DFT results

β-plumbous oxide
functional: r2SCAN, averaged at 300 K
mean hole mass: 3.08 mₑ

Ag3AuI4 (space group P-42m)
functional: r2SCAN+D4, averaged at 300 K
mean hole mass: 0.74 mₑ

spinel Lu2MgSe4
functional: r2SCAN+rVV10, averaged at 300 K
mean hole mass: 0.89 mₑ

KLi2Sb (space group Pmmn)
functional: r2SCAN, averaged at 300 K
mean hole mass: 0.462 mₑ

tetragonal niobium dioxide bromide (space group P4/nmm, tetragonal)
functional: r2SCAN+rVV10, averaged at 300 K
mean hole mass: 1.53 mₑ

antifluorite dipotassium hexachloropalladate
functional: r2SCAN+rVV10, averaged at 300 K
mean hole mass: 1.73 mₑ

rhombohedral LiNb2O4H (space group R-3m, rhombohedral)
functional: r2SCAN, averaged at 300 K
mean hole mass: 0.72 mₑ

tetragonal LiI3 (space group P4_2/m, tetragonal)
functional: r2SCAN, averaged at 300 K
mean hole mass: 1.78 mₑ

orthorhombic PbHgO2 (space group Pnma, orthorhombic)
functional: r2SCAN+rVV10, averaged at 300 K
mean hole mass: 1.83 mₑ

monoclinic Li10Hf2MoN8 (space group P2_1/m, monoclinic)
functional: r2SCAN, averaged at 300 K
mean hole mass: 0.69 mₑ

monoclinic Li2Zn2SiTe5 (space group C2, monoclinic)
functional: r2SCAN, averaged at 300 K
mean hole mass: 0.61 mₑ

orthorhombic PbSn2GeS4 (space group Pmc2_1, orthorhombic)
functional: r2SCAN, averaged at 300 K
mean hole mass: 0.69 mₑ

rhombohedral LiMnAs (space group R-3m, rhombohedral)
functional: r2SCAN, averaged at 300 K
mean hole mass: 0.48 mₑ

trigonal CaPbSb2I4 (space group P3m1, trigonal)
functional: r2SCAN+rVV10, averaged at 300 K
mean hole mass: 1.61 mₑ

orthorhombic ZnGeSbP (space group P222_1, orthorhombic)
functional: r2SCAN+rVV10, averaged at 300 K
mean hole mass: 0.35 mₑ

monoclinic sodium metathioantimonite (space group Cc, monoclinic)
functional: r2SCAN+rVV10, averaged at 300 K
mean hole mass: 0.55 mₑ